Crystal, Symmetry, System, Functional, Remark, Result
wurtzite ZnO with 8.33% Ca on the cation sublattice, -, "(0001)-oriented film at +2% biaxial strain, single Zn44Ca4O48 special quasirandom structure, monodomain", DFT (PBEsol), the same calculation in r2SCAN+rVV10 missed its lab check, "effective piezoelectric coefficient d33,f of a clamped film along the film normal 11.70 pm/V"
non-crystalline In–Ga–Zn oxide with [In]:[Ga]:[Zn] = 1:4:1, -, "Ga atom (bonded to 4 O; 3.37 Å from the defect) at interstitial H (charge +1; as a hydroxyl; nearest metals Ga at 2.5 Å, In at 2.7 Å, Ga at 2.8 Å, In at 3.1 Å and Ga at 3.2 Å)", DFT (r2SCAN), "not checked against measurements; a learned potential made the glass; without the cell's charged background, about 0.2 eV higher per unit of positive charge; with the core hole its sign may differ", initial-state Ga 1s core-level binding energy shift relative to the Ga average in the defect-free film 0.10 eV; defect-induced initial-state shift in the Ga 1s binding energy of the same atom 0.08 eV
bilayer of α-In2Se3 (fourfold side down) in AbBcA CbBaC stacking, -, "stacking order: bottom → top, anions: uppercase", r2SCAN+rVV10, "rough, as the gap is nearly or fully closed; a layer's own planes slip at some shifts, so it may keep its form only by symmetry", interlayer gap Δz between the interfacial atomic planes 3.099 Å; wavenumber of the rigid-layer shear mode 12.1 cm⁻¹; layer-breathing mode (LBM) frequency for rigid layers 21.1 cm⁻¹
"SiH2F adsorbate on TaSi2(10-12), Si-terminated", -, -, rev-vdW-DF2, this method missed its lab check, "formation energy (gas-phase references: HF, SiH4, H2) -1.97 eV"
gaseous HfMeF, -, name: fluoro(methyl)hafnium, ωB97M-V//ωB97X-D3(BJ), -, contribution of hafnium 5d atomic orbitals to the molecular orbital holding the excess electron in the relaxed anion 89 %; portion of the geometry-optimised anion's extra-electron orbital falling outside the shells occupied in the free atoms 9 %; r.m.s. radius of the attached electron's orbital in the geometry-optimised anion 1.7 Å
antimony-doped R3m InGaZnO4 with a dopant concentration of 3.1×10²¹ cm⁻³ (25% of the gallium sites), -, "crystalline, Ga and Zn in distinct layers, ordered neutral dopants, lattice constants fixed at pristine r2SCAN values, SOC neglected", LAK on r2SCAN geometries, not checked against measurements, mean energy of the Sb p level in the conduction band (above the valence band edge) 4.96 eV; bottom of the Sb p level in the conduction band (above the valence band edge) 4.16 eV; top of the Sb p level in the conduction band (above the valence band edge) 5.64 eV; filling of the Sb p level in the conduction band 0.0 %; share on Sb of the Sb p level in the conduction band 39 %
Cu(NH2)⁻ formation by electron attachment to gas-phase CuF(NH2) with loss of a neutral fluorine atom, -, -, B2GP-PLYP-D3(BJ)//ωB97X-D3(BJ), not checked against measurements; the double hybrid and the other functionals disagree, thermodynamic energy threshold E_thr at 0 K 2.75 eV
bare AlN(10-10) surface, -, "surface Al atom (bonded to 3 N, and to C of the adsorbate; 0.2 Å above the adsorbate-free surface's top heavy atom) beside reacted SiHMe3 (split into C2H7Si (on Al and N) and CH3 (on Al)), adsorbate coverage of 1.08 per nm²", HSE06 ΔSCF on r2SCAN+rVV10 geometries, "its lab check passed, but had no case like this; its calibration, in a metal, may not carry over; other products may be lower", "Al 2p3/2 BE (vs. E_vac of the adsorbate-free surface, one-point calibration to experiment) 77.80 eV"
Mo adatom on Si-terminated Mo5Si3(110), -, -, RPBE//rev-vdW-DF2, the same calculation in rev-vdW-DF2 missed its lab check, ΔE_form vs. Mo(s) 1.41 eV
B2 adsorbed on Rh(211), -, -, optB88-vdW//rev-vdW-DF2, the same calculation in rev-vdW-DF2 missed its lab check, E_form using BH3 gas and H2 gas as references -2.74 eV
gaseous GeMe2, -, name: dimethylgermanium, B2GP-PLYP-D3(BJ)//ωB97X-D3(BJ), not checked against measurements, VDE (anion) 0.54 eV
cubic LiIrAl2, "Fm-3m, #225", structure optimized with r2SCAN, DFT (PBEsol), -, ballistic conductance per unit area across the (001) plane 0.895 ×10¹⁵ S/m²; ballistic conductance per unit area across the (110) plane 0.884 ×10¹⁵ S/m²; ballistic conductance per unit area across the (111) plane 0.870 ×10¹⁵ S/m²
cubic tantalum metal, "Im-3m, #229", "vacancy-mediated jump of one W solute atom into an adjacent vacant Ta site, jump vector (0.5, 0.5, 0.5) in fractional coordinates, jump length 2.86 Å", PBEsol + a wind-force scattering model, the same calculation in r2SCAN missed its lab check; its sign is often wrong in transition metals, "wind effective valence times resistivity, K, with the current parallel to the atomic jump (negative sign for a wind force along the electron flow) 116 μΩ-cm"
interstitial Cl in amorphous In-Ga-Zn-O with an In:Ga:Zn atomic ratio of 1:1:2, -, "charge -1, as a chloride ion, with Cl bonded to In at 2.59 Å, Zn at 2.71 Å, In at 2.90 Å", DFT (r2SCAN), a learned potential made the glass, "highest defect-mode frequency in the harmonic, fixed-host approximation 233 cm⁻¹; QTAIM charge of that Cl atom -0.70 e"
TaN, P-6m2, Ni on Ta's site, DFT (r2SCAN), not checked against measurements, "Ni impurity formation energy, referenced to bulk Ni and bulk Ta 3.66 eV"
"(Al,Y):ZrO2, tetragonal P42/nmc, 6.25% Al plus 6.25% Y cation-site substitution with compensating vacancies on 3.12% of O sites", -, "zero stress, one Zr28Al2Y2O62 special quasirandom structure (SQS)", r2SCAN+rVV10, -, mass per unit volume 5.886 g/cm3; effective frequency of the polar phonons 254 cm⁻¹